Computed values

Zr2Ti3N5 [R-3m], neutral Ti vacancy (site 1 of 2), 40-atom cell, from the pure elements by DFT-PBE → ΔEf 3.50 eV